Q: What does DD-r²SCAN give for In on Hf's site next to interstitial H in monoclinic HfO2 (P21/c) (net spin 0 μB at charge 0 and 1 μB at charge -1) (remark: one charge is never the lowest (negative U); such values missed their lab check)?
A: The vertical excitation energy from the defect level to the CBM, initial charge state -1 is 1.57 eV.